The reaction N-H* + SiCl4 → N-SiCl3* + HCl (first ligand exchange) on α-cristobalite SiO2(101) with 4.9 NH2 per nm² (1.63 nm² cell) was studied in transition-state theory on HSE06-D3(BJ)//r2SCAN+rVV10 with a ωB97M-V cluster correction (remark: r2SCAN+rVV10 missed its lab check on barriers; the surface is metastable, as it has a lower form), where its log10 of the barrier-crossing rate in s⁻¹ per vacant site from the gas phase at 100 °C and 1 Torr equals 2.7, its log10 of the barrier-crossing rate in s⁻¹ per vacant site from the gas phase at 200 °C and 1 Torr equals 2.3, its log10 of the barrier-crossing rate in s⁻¹ per vacant site from the gas phase at 300 °C and 1 Torr equals 2.0, its log10 of the barrier-crossing rate in s⁻¹ per vacant site from the gas phase at 400 °C and 1 Torr equals 1.8, its decadic logarithm of the unimolecular rate constant (s⁻¹) for reaction of the adsorbed complex at 100 °C equals 9.5 and its decadic logarithm of the unimolecular rate constant (s⁻¹) for reaction of the adsorbed complex at 200 °C equals 10.2.
The reaction GeH4(g) → GeH3* + H* (dissociative adsorption) at two bonded surface atoms (bare Si and bare Si) on Si(110) surface with its remaining dangling bonds terminated by H (1.25 nm² slab cell) was studied in transition-state theory on r2SCAN+rVV10 (remark: this method missed its lab check on barriers), where its log10 r (r in s⁻¹ per free site), from the gas phase at 1 Torr and 400 °C equals 1.9, its log10 r (r in s⁻¹ per free site), from the gas phase at 1 Torr and 600 °C equals 2.2, its log10 r (r in s⁻¹ per free site), from the gas phase at 1 Torr and 800 °C equals 2.4, its log10 r (r in s⁻¹ per free site), from the gas phase at 1 Torr and 1000 °C equals 2.5, its log k (base 10, s⁻¹) referenced to the adsorbed state, T = 400 °C equals 9.0 and its log k (base 10, s⁻¹) referenced to the adsorbed state, T = 600 °C equals 9.7.